magnesium at the Σ5 (210)[001] symmetric tilt grain boundary in fcc copper (substituting on the most compressed Cu site, one solute atom per 0.86 nm²) was studied in DFT (r2SCAN) (remark: this method missed its lab check), where its energy of the segregated solute minus that of the solute on a substitutional site in bulk Cu equals 0.04 eV.
In at the coincidence interface of Cu(111) with bcc Ta(110) (one solute atom per 0.78 nm², matched at 14:10 surface cells, rotated by 10.2°, Ta strained by 3.1% and -2.7%) was studied in DFT (r2SCAN) (remark: not checked against measurements; an idealized interface, with no sites tried inside the Ta), where its minimum segregation energy over all sites, relative to a substitutional site in bulk Cu (negative if bound) equals -0.31 eV.
Sn at the Cu/TaN coincidence phase boundary, (111) plane of Cu against the Ta-terminated (0001) plane of WC-type TaN (substituting on the most open Cu site, one solute atom per 0.66 nm², matched at 4:3 surface cells, rotated by 30°, TaN strained by -0.6% and -0.6%) was studied in DFT (r2SCAN) (remark: not checked against measurements; an idealized interface, with no sites tried inside the TaN), where its energy of the segregated solute minus that of the solute on a substitutional site in bulk Cu equals -0.08 eV.
Al segregated to the coincidence interface between Cu(001) and TiN(001) (substituting for Cu 0.9 Å from the interface plane, one solute atom per 0.83 nm², matched at 13:9 surface cells, rotated by 33.7°, TiN strained by 1.5% and 1.5%) was studied in DFT (r2SCAN) (remark: not checked against measurements; an idealized interface, with no sites tried inside the TiN), where its energy of the segregated solute minus that of the solute on a substitutional site in bulk Cu equals -0.15 eV.
Within DFT (PBEsol), Ta at the coincidence boundary between Cu (111) and Ru (0001) (one solute atom per 0.72 nm², matched at 13:12 surface cells, rotated by 16.1°, Ru strained by -2.7% and -2.7%) (remark: not checked against measurements; an idealized interface, with no sites tried inside the Ru) is found to have a minimum segregation energy over all sites, relative to a substitutional site in bulk Cu (negative if bound) of -1.18 eV.
V segregant at the coincidence interface between Cu(111) and β-Si3N4(0001) (one solute atom per 0.50 nm², matched at 9:1 surface cells, rotated by 0°, Si3N4 strained by -0.3% and -0.3%) was studied in RPBE (remark: not checked against measurements; an idealized interface, with no sites tried inside the Si3N4), where its minimum segregation energy over all sites, relative to a substitutional site in bulk Cu (negative if bound) equals -0.77 eV.
Within DFT (r2SCAN), chlorine at the coincidence-lattice interface between Cu(111) and the C-terminated (-1-1-1) face of cubic 3C-SiC (substituting on the most compressed Cu site, one solute atom per 0.72 nm², matched at 13:9 surface cells, rotated by 13.9°, SiC strained by -1.4% and -1.4%) (remark: not checked against measurements; an idealized interface, with no sites tried inside the SiC) is found to have an energy of the segregated solute minus that of the solute on a substitutional site in bulk Cu of -0.77 eV.
Within DFT (r2SCAN), Zn at the Cu(111)/Ta2N(0001) coincidence interface (trigonal Ta2N, Ta-terminated) (substituting on the most open Cu site, one solute atom per 0.72 nm², matched at 13:9 surface cells, rotated by 13.9°, Ta2N strained by -1.2% and -1.2%) (remark: not checked against measurements; an idealized interface, with no sites tried inside the Ta2N) is found to have an energy of the segregated solute minus that of the solute on a substitutional site in bulk Cu of 0.03 eV.